Computed values

Formula; Space group; System; Theory; Remark; Result
Re3HfS4Te4; R3m; -; BEEF-vdW; doubtful: it includes the strain energy of another functional's geometry; ΔH_f -0.5 eV/atom
Rh3Te2; R32; -; DFT-r2SCAN; -; computed electronic band gap 0.0 eV
Nb3ZnIn2; P4/mmm; -; PET-MAD-S 1.6 (machine-learned potential); -; ΔH_f 0.0 eV/atom
MgHgS2; P3m1; -; MACE-MPA-0+D3(BJ) (machine-learned potential); -; minimum optical phonon frequency ω_min at the Γ point (imaginary modes negative) 47.48 cm^-1
cubic Laves phase NbCo2; -; uniaxial ε_[111] = -3.6%, ε_⊥ = 0; PET-MAD-S 1.6 (machine-learned potential); -; "strain energy per atom 20.83 meV atom⁻¹; axial stress under uniaxial loading (tensile positive) -15.74 GPa"
Au4AgGa; Cmmm; -; DFT-PBEsol; -; "mean density of states in a window of roughly ±0.2 eV centred on E_F 0.314 states/eV per atom; G_VRH 22.75 GPa; modulus of elasticity (Hill average) 64.92 GPa; Poisson's ratio ν_H in the Hill approximation 0.427; longitudinal sound speed in the polycrystalline material 3.340 km/s; shear sound speed (polycrystalline) 1.193 km/s"
CoCu7; P-6m2; -; DFT-r2SCAN; -; volume per atom 12 Å^3/atom
La2BiTe; Cmme; -0.75% biaxial strain parallel to (001); r²SCAN+SOC; -; mean density of states in a window of roughly ±0.4 eV centred on E_F 0.513 states/eV per atom
Ru4CuAl5; P4/mmm; -1.5% uniaxial strain along [100]; PET-OMAD-S (machine-learned potential); -; "strain energy per atom 1.721 meV atom⁻¹; axial stress under uniaxial loading (tensile positive) -2.854 GPa"
C4H4AlI3N2; P-1; -; rVV10; doubtful; hole eff. mass (directional harmonic avg.) 1.596 mₑ
Ni4Co4Si3Ge; Pm; -; PET-OMat-S (machine-learned potential); -; bulk modulus B_0 200 GPa
Sc2CoSiGe; C2/m; -; r²SCAN+rVV10; -; mean density of states in a window of roughly ±0.2 eV centred on E_F 0.577 states/eV per atom
Sc3AsS3; P21/m; -; DFT-r2SCAN; -; bulk modulus B_0 81 GPa
LiSc2BiO6; R3; -0.75% biaxial strain parallel to (0001); AM05; -; hole eff. mass (directional harmonic avg.) 2.004 mₑ
InAu2Al2P5; C2221; -; DFT-r2SCAN; -; volume per atom 22 Å^3/atom
Cu2GeSb2; I-42d; -; PET-OMat-S (machine-learned potential); without LO-TO splitting; top zone-centre optical mode 222 cm^-1
MgSn2As2; Cmc21; -; PET-MAD-S 1.6 (machine-learned potential); -; volume per atom 25 Å^3/atom
La2Pt2Pd2P3; I-4m2; -; PET-MAD-S 1.6 (machine-learned potential); -; minimum optical phonon frequency ω_min at the Γ point (imaginary modes negative) 58.75 cm^-1
K2AgMnBr6; C2/m; alternating spin-up and spin-down (110) planes; DFT-r2SCAN; -; volume per atom 30 Å^3/atom
CrPd2Ag; P4/mmm; P = 8 GPa; DFT-r2SCAN; -; "mean density of states in a window of roughly ±0.2 eV centred on E_F 0.618 states/eV per atom; Fermi velocity averaged over the Fermi surface 4.281 10⁵ m/s; near-E_F spin polarization 61.37 %; largest on-site spin moment 3.593 μ_B; orbital magnetic moment of the most magnetic element 0.013 μ_B"
InB5N4P2; P-6m2; -; DFT (LDA); -; mean density of states in a window of roughly ±0.4 eV centred on E_F 0.146 states/eV per atom
N3Cl; Cmc21; P = 4 GPa; r²SCAN+D3(BJ); -; computed E_g^dir 2.166 eV
Hf10Ga6N; P-31m; -; PET-OMat-S (machine-learned potential); -; ΔH_f -0.6 eV/atom
CdP2; Pna21; (100) in-plane biaxial strain of +2%, no out-of-plane cell relaxation; DFT-r2SCAN; -; conduction-band effective mass 0.54 mₑ